Computed values

Formula & Method & Remark & Formation enthalpy of the neutral defect with respect to fcc Ca [eV] \\
\hline
an adatom of Ca on free-standing monolayer 2H-WS2 & HSE06 hybrid DFT & depends on the cell's size; not checked against measurements & 1.20 \\